First-principles data

With r2SCAN with HSE06 band edges, we obtain for Ag_i in tetragonal barium titanate (best-case growth conditions for incorporation, μ_Ag = 0 eV with the elemental standard state as zero) (remark: the perfect host is probably unstable at 0 K; a lower state may be missing; not checked against measurements) a formation energy in the +3 charge state with the Fermi level at the valence band maximum of -0.12 eV, a formation energy in the +2 charge state with the Fermi level at the valence band maximum of 1.40 eV, a formation energy in the +1 charge state with the Fermi level at the valence band maximum of 3.40 eV and an energy of defect formation with the Fermi level at the gap centre of 4.71 eV.
Calculations on a single Sb adatom on Pd(100) with transition-state theory on PBEsol (remark: the same calculation in r2SCAN+rVV10 missed its lab check on barriers) yield a site-to-site jump frequency per path along the easiest direction at 25 °C of 3.8e-09 s⁻¹, a site-to-site jump frequency per path along the easiest direction at 100 °C of 6.1e-05 s⁻¹, a site-to-site jump frequency per path along the easiest direction at 250 °C of 3.8 s⁻¹ and a site-to-site jump frequency per path along the easiest direction at 400 °C of 1700 s⁻¹.
Calculations on the gas-phase reaction Ti(iBu)(OMe)3 → Ti(OMe)3 + iBu with a collision-limit estimate on r2SCAN-D4//PBE0-D3(BJ) (remark: not checked against measurements) yield a common logarithm of an upper bound on the high-pressure-limit rate constant in s⁻¹ at 200 °C of -4.0, a common logarithm of an upper bound on the high-pressure-limit rate constant in s⁻¹ at 300 °C of 0.4 and a common logarithm of an upper bound on the high-pressure-limit rate constant in s⁻¹ at 400 °C of 3.5.
Calculations on an O atom (neighbours Ga at 1.87 Å (which has 4 O), Ga at 1.95 Å (6 O), In at 2.14 Å (5 O)) in amorphous indium-gallium oxide (1:2 In:Ga) (quenched, defect-free, sample ID 7, 1 eV broadening applied, energy calibrant: measured ZnO peak) with r2SCAN with a full core hole (remark: not checked against measurements; a learned potential made the glass) yield an O K-edge σ_abs at peak 1 of 3 of 1.21 Mb, an O K-edge XAS intensity at the top of peak 2 of 3 (as a cross section) of 0.76 Mb and an O K-edge XANES intensity at the top of peak 3 of 3 (as a cross section) of 0.48 Mb.
With r2SCAN on r2SCAN+rVV10 geometries, we obtain for intact adsorbed HfCp(NMe2)3 on bare (010) surface of NiSi (space group Pnma, b < a and b < c) (adsorbate coverage of 0.44 per nm²) (remark: the thin slab distorts; the surface is metastable, as it has a lower form) a work function with the adsorbate present of 3.63 eV.
With r2SCAN+rVV10, we obtain for the etch step (*O)SiF3 + HF(g) + NH3(g) → *OH + NH3(g) + SiF4(g) (HF breaking the last Si-O back bond, with NH3 as the proton's relay; once the site has reacted with 2 HF) on a-SiO2 with F at an areal density of 4.1 × 10¹⁴ cm⁻² (scission of the 1.60 Å bond at the Si with starting bonds Si-F 1.56, 1.57, 1.57 Å and Si-O 1.60 Å, in-plane cell area 1.45 nm²) (remark: one edge is a state of the slab's back; one patch of a glass that a learned potential made; one site of one small amorphous model; the surface is metastable, as it has a lower form) a calculated energy gap Eg of the thin slab with its surface states prior to the reaction of 6.56 eV and a calculated electronic gap of the thin product slab (surface states included, no gas-phase products present) of 6.49 eV.
With optB86b-vdW on r2SCAN geometries, we obtain for Pt_B in zirconium diboride (No. 191) (remark: not checked against measurements; may not be converged with the cell's size) a solution energy of Pt relative to bulk Pt and bulk B of 3.71 eV.
Calculations on Ga on Si's site next to interstitial C in 4H-SiC (P63mc) (4H polytype, charge +1, on the Si site with 4 C at 1.89 to 1.90 Å and the C site with 4 Si at 1.89 Å, atom: C with 1 C at 1.25 Å, 1 Si at 1.80 Å and 1 Ga at 2.07 Å, part of the defect) with r2SCAN ΔSCF (remark: such values missed their lab check) yield an initial-state contribution to the C 1s core-level shift relative to the average over C sites in the perfect crystal of 2.44 eV.
Calculations on a Zn atom (bonded to 4 O; 3.89 Å from the defect) at interstitial H (charge +1; as a hydroxyl; nearest metals Ga at 2.5 Å, In at 2.7 Å, Ga at 2.9 Å, In at 3.1 Å and Zn at 3.1 Å) in amorphous InGaZnO4 quenched at 3 K/ps with r2SCAN (remark: such values missed their lab check; a learned potential made the glass) yield a nuclear quadrupole coupling constant C_Q of ⁶⁷Zn of 13.4 MHz and an electric-field-gradient (EFG) asymmetry η of 0.71.
Calculations on the second Si–N cleavage intermediate of Si(OH)3-NH2 (SiN_x cluster model) in water with HF2⁻ as the attacking species (no further explicit waters, etchant at 1 mol/L, associative path; at this point: adduct) with B3LYP-D4/C-PCM yield a Si–N(leaving group) distance of 1.975 Å, a new Si–F bond length of 1.719 Å and a bond angle between the newly attached and departing groups of 176 degrees.
Calculations on a Si atom (in Br2Si; bonded to 2 Br, and to Co and Si of the surface) of reacted SiBr4 (split into Br2Si (on Co and Si) and 2 × Br (on Co and Si)) on CoSi2(111) (bare, Si-Co-Si termination) (adsorbate coverage of 0.91 per nm²) with r2SCAN ΔSCF on r2SCAN+rVV10 geometries (remark: its lab check passed, but had no case like this; other products may be lower) yield an EB(Si 2p3/2) (EF = 0, calibrated to one experimental line) of 100.56 eV, a ΔBE(Si 2p3/2) vs. the substrate peak of 1.17 eV, a Si 2p3/2 XPS shift due to initial-state effects, measured from the substrate's own peak of 1.23 eV and a relaxation contribution to the Si 2p3/2 chemical shift with respect to the substrate peak of -0.06 eV.
With ωB97X-D3(BJ), we obtain for the product complex of the gas-phase ligand exchange Rh(Me-amd)(CO)2 + Zn(C2H5)2 → Rh(C2H5)(CO)2 + Zn(Me-amd)(C2H5) (singlet; Me-amd: N,N'-dimethylacetamidinate) a d(Zn–N) for the bond formed by the reaction of 1.96 Å and a Mayer bond order of the new Zn–N bond made by the reaction of 0.69.
With rev-vdW-DF2 on r2SCAN+rVV10 geometries, we obtain for the reaction Si-N + CH3OH → Si-OCH3 + H-N of one molecule with one Si-N bond in amorphous SiOCN with 11 at.% H (Si40O40N18C10H14 model) (one 1.72 Å bond picked for low TS energy, with 1 O and 3 N on the attacked Si and 1 H and 2 Si on the leaving N, whose other bonds make 116° and 116° with the reacting bond) (remark: not checked against measurements; the glass is a bond-switching model) an initial-state energy (molecule next to the bond) referenced to the free gas and the bare glass of -0.93 eV.
Calculations on the reactant complex of the gas-phase ligand exchange Ni(Me-amd)2 + AlH3 → NiH(Me-amd) + AlH2(Me-amd) (singlet; Me-amd: N,N'-dimethylacetamidinate) with ωB97X-D3(BJ) (remark: spin-contaminated) yield a nickel–nitrogen distance for the bond that the reaction cleaves of 1.94 Å, a nickel-nitrogen bond order from Mayer analysis for the bond that the reaction breaks of 0.96, an aluminum–hydrogen distance for the bond that the reaction cleaves of 1.62 Å, an aluminum-hydrogen bond order from Mayer analysis for the bond that the reaction breaks of 0.88, a d(Ni–H) for the bond formed by the reaction of 2.42 Å and a Mayer bond order of the new Ni–H bond made by the reaction of 0.06.
With r2SCAN, we obtain for wurtzite GaN with Cr on 25% of the cation sites (stress-free, one quasi-random Ga36Cr12N48 cell, uniform polarization reversal through the layered hexagonal structure) (remark: not checked against measurements; a structure has almost no gap, so the k-mesh may be too coarse; an electronic state is unsure) an energy barrier for polarization reversal of 281.3 meV per formula unit and a ΔE(reversed − initial), same dopant site occupancy of 2.1 meV per formula unit.
With HSE06, we obtain for interstitial O near the a-HfO2/a-SiO2 interface (z = 5.3 Å into a-HfO2 (z = 0 at interface 1), nearest bonded atoms 2 O at q = +2 and 3 Hf at q = -2) (remark: one site in one model) a total spin magnetic moment (q = +2) of 0.00 Bohr magnetons, a shortest bond length of the O atom, to O, charge state +2 of 1.388 Å and an IAO charge on the oxygen atom (q = +2) of 0.00 e.
Calculations on Zr diffusion along the Σ5 (310)[001] symmetric tilt grain boundary in bcc Mo with PBEsol (remark: the same calculation in r2SCAN missed its lab check) yield an energy of substitutional Zr above the most favourable Zr configuration there of 0.00 eV, an energy of the Zr_Mo–v_Mo pair above the most favourable Zr configuration there of 1.03 eV and a relative stability of the Zr interstitial/interstitialcy (energy above the lowest-energy Zr state there) of 1.98 eV.
With harmonic transition-state theory on optB88-vdW//rev-vdW-DF2, we obtain for the reaction AlF* + H* → Al* + HF* on Al/Ru-terminated RuAl(110) (remark: the same calculation in rev-vdW-DF2 missed its lab check on barriers) a log10 of the forward rate constant in site⁻¹ s⁻¹ at 200 °C and unit coverages of -11.8, a log10 of the forward rate constant in site⁻¹ s⁻¹ at 300 °C and unit coverages of -7.4, a log10 of the forward rate constant in site⁻¹ s⁻¹ at 400 °C and unit coverages of -4.3 and a log10 of the reverse rate coefficient in s⁻¹ per surface site at 300 °C, for unit coverages of the reacting species of 12.4.
With HISS, we obtain for a near-interface O_i at the GaN(0001)/Al2O3 interface (2.2 Å into the GaN from interface 1, the Ga face, (0001), of GaN against Al2O3, bonded to 4 Ga at charge +2, bonded to 3 Ga at charge -2, Fermi level at the VBM of GaN, against O2 molecules) (remark: one site in one model; not converged with the cell's size; not checked against measurements) a defect formation energy in charge state -2 of 7.47 eV.
Calculations on an O atom (neighbours In at 2.07 Å (which has 4 O), In at 2.15 Å (6 O), In at 2.24 Å (6 O), In at 2.30 Å (6 O)) in amorphous indium-zinc oxide (2:1 In:Zn) (undefected host, quenched structure no. 3) with r2SCAN ΔSCF (remark: not checked against measurements; a learned potential made the glass) yield an O 1s XPS binding energy shift vs. the mean over O atoms in the defect-free film of 0.27 eV.
With RPBE on r2SCAN geometries, we obtain for vacancy-mediated W diffusion in iridium monosilicide (No. 62) (Ir-substitutional, in a pair with V_Ir, axes chosen so that c > a > b, rich limits at Δμi = 0 or zero vacancy formation energy, whichever is reached first, without other compounds) (remark: the same calculation in r2SCAN missed its lab check; a lower path may be missing; diffusion in real samples may be far faster) a diffusion activation energy at the equilibrium vacancy concentration under Ir-rich conditions of 4.54 eV and a diffusion activation energy at the equilibrium vacancy concentration under Si-rich conditions of 3.22 eV.
With r2SCAN, we obtain for an In atom (bonded to 5 O; 3.48 Å from the defect) at an O vacancy (charge +2; the missing O was bonded to 4 In; nearest metals In at 2.3 Å, In at 2.5 Å, In at 2.6 Å, Zn at 3.2 Å and In at 3.4 Å) in amorphous In-Ga-Zn-O (In:Ga:Zn = 4:2:3) (remark: such values missed their lab check, which had only other elements; a learned potential made the glass) a QCC C_Q for In-115 of 93 MHz and an electric-field-gradient (EFG) asymmetry η of 0.76.
Calculations on a Zn atom (bonded to 4 O; 3.54 Å from the defect) at two interstitial H from a split H2 (charge 0; as one H on metal and a hydroxyl; the metals nearest to either H are Zn at 1.7 Å, Zn at 1.7 Å, Zn at 2.3 Å, Zn at 2.4 Å and Zn at 2.6 Å) in amorphous indium-zinc oxide (1:5 In:Zn) with r2SCAN (remark: such values missed their lab check; a learned potential made the glass) yield a nuclear quadrupole coupling constant C_Q of ⁶⁷Zn of -15.7 MHz and an electric-field-gradient (EFG) asymmetry η of 0.87.
With RPBE//rev-vdW-DF2, we obtain for the reaction Al(N(CH3)2)2(acac)* → Al(N(CH3)2)2* + acac* on Al-terminated Ni2Al3(10-11) (acac: acetylacetonate) (remark: this method puts whole depositions too far uphill) a reaction energy relative to isolated adsorbed species, without coadsorbate interactions of 0.09 eV.